Calculated properties

When CeNaSe2 (space group R-3m) is calculated with r2SCAN+rVV10, the net spin moment is 0.2 μB/atom.
When Rb2Mg3NbF12 (space group R-3m) is calculated with r2SCAN, the net spin moment is 0.1 μB/atom.